DFT results

akimotoite (MgSiO3) (space group R-3) was studied in r2SCAN+rVV10 (remark: doubtful: it includes the strain energy of another functional's geometry), where its relative energy E_rel (reference: Cmcm structure) equals -129.2 meV per atom. wolframite-type MgMoO4 was studied in r2SCAN+rVV10, where its relative energy E_rel (reference: Cmcm structure) equals -23.22 meV per atom. Within LDA (VWN), hexagonal ZrSi2 (space group P6222) (remark: doubtful: it includes the strain energy of another functional's geometry) is found to have a relative energy E_rel (reference: Cmcm structure) of 135.3 meV per atom. CoB (space group Pnma) was studied in LDA (VWN) (remark: doubtful: it includes the strain energy of another functional's geometry), where its relative energy E_rel (reference: Cmcm structure) equals -28.83 meV per atom. Within r2SCAN+rVV10, cubic NbSi (space group Fm-3m) (remark: doubtful: it includes the strain energy of another functional's geometry) is found to have a relative energy E_rel (reference: Cmcm structure) of 372.3 meV per atom. Within r²SCAN, InVO4 (space group Pnc2) is found to have a relative energy E_rel (reference: Cmcm structure) of 60.48 meV per atom. Within r2SCAN-L, FeB-type HfSi (remark: doubtful: it includes the strain energy of another functional's geometry) is found to have a relative energy E_rel (reference: Cmcm structure) of -4.57 meV per atom.